Simulation summary

With PBEsol on r2SCAN geometries, we obtain for an O vacancy (4.5 Å into the amorphous HfO2 from the electrode's outer plane; nearest its centre are Hf at 2.0 Å, Hf at 2.1 Å and Hf at 2.1 Å) in a stack of amorphous HfO2 and amorphous SiO2 between TiN(001) electrodes with 1.7 more O per nm² (remark: atoms' shifts narrowly missed their lab check; one small model of the interface; a lower structure may be missing) an initial-state Hf 4f BE with the defect minus that without it, for one atom 2.0 Å from the defect center of 0.15 eV, an initial-state Hf 4f BE shift due to the defect for the atom with the lower of 2 distinct values 2.1 Å from its center of -0.28 eV, an initial-state Hf 4f core-electron binding energy shift (ΔCEBE) induced by the defect on one atom lying 2.1 Å from its centre, the higher in value of 2 classes at that radius of -0.02 eV, an initial-state O 1s BE with the defect minus that without it, for one atom 2.4 Å from the defect center of 0.06 eV, an initial-state O 1s BE with the defect minus that without it, for one atom 2.6 Å from the defect center of 0.11 eV and an initial-state O 1s BE with the defect minus that without it, for one atom 2.7 Å from the defect center of 0.18 eV. Calculations on an O atom (bonded to 1 In and 2 Ga; 3.60 Å from the defect) at an O vacancy holding one H (charge +1; as H on metal; the missing O was bonded to 3 In and 1 Ga; nearest metals Ga at 1.9 Å, In at 2.2 Å, In at 2.4 Å, In at 2.6 Å and Ga at 3.6 Å) in amorphous InGaZnO4 with LAK on r2SCAN geometries (remark: such values missed their lab check; a learned potential made the glass) yield a nuclear quadrupole coupling constant C_Q of ¹⁷O of 5.04 MHz. With RPBE//r2SCAN+rVV10, we obtain for the reaction F(g) → F(surface) on Ir(111) + 3.9 F/nm² (adsorbed on the bare surface) (periodic surface cell, 0.76 nm² in area) (remark: r2SCAN+rVV10 missed its lab check) a mean energy of reaction for building up this coverage from zero of -3.12 eV. With B2GP-PLYP-D3(BJ)//ωB97X-D3(BJ), we obtain for gaseous Mo(CO)2 (name: dicarbonylmolybdenum) (remark: not checked against measurements) an anion VDE of 1.46 eV. Calculations on ZrO₂ (Pca2₁) doped with Ce at 12.5% of the cation sublattice (σ = 0, Zr₂₈Ce₄O₆₄ SQS (one configuration), monodomain, direction 1 = longest axis, direction 3 = +P defined from the fluorite structure) with r2SCAN+rVV10 (remark: not checked against measurements) yield a piezoelectric coefficient d33 of -3.4 pm/V, a piezoelectric coefficient d31 of -1.9 pm/V, a piezoelectric coefficient d32 of -2.9 pm/V, a piezoelectric coefficient d15 of -2.2 pm/V, a piezoelectric coefficient d24 of 9.1 pm/V and an effective piezoelectric coefficient d33,f of a clamped film along c of -5.04 pm/V. Calculations on a T-phase (P42/nmc) HfO₂ (001) film with 12 layers of metal ions and vacuum on both sides (indexed with a = 3.6 Å, b = 3.6 Å, c = 5.2 Å, no adsorbates) with one-shot HSE06 on r2SCAN+rVV10 orbitals and geometries (remark: not checked against measurements) yield a specific surface energy (mean of both faces) of 1.3 J m⁻², a total energy relative to the bulk m-phase (P21/c) of 331.2 meV per cation and a parent-crystal ΔE vs. bulk monoclinic (P21/c) of 155.5 meV per cation. Calculations on an H atom (of a hydroxyl; nearest O at 0.973 and 2.54 Å; its O has In at 2.17 Å (which has 6 O), In at 2.24 Å (6 O), In at 2.34 Å (6 O); H at 1.79 Å) at an O vacancy holding two H (charge +2; as one H on metal and a hydroxyl; the missing O was bonded to 3 In and 1 Zn; nearest metals In at 2.0 Å, In at 2.5 Å, In at 2.6 Å, Zn at 2.6 Å and In at 3.6 Å) in amorphous mixed oxide of indium, gallium and zinc in the atomic proportions 5:1:3 with r2SCAN meta-GGA (remark: such values missed their lab check, which had only other elements; a learned potential made the glass) yield a ²H QCC (C_Q) of 0.276 MHz and an electric field gradient asymmetry parameter of 0.04. Calculations on the splitting of a free ClCO molecule into neutral CO and Cl fragments with r2SCAN-D4//ωB97X-D3(BJ) (remark: not checked against measurements) yield a 0 K bond dissociation energy of 0.79 eV.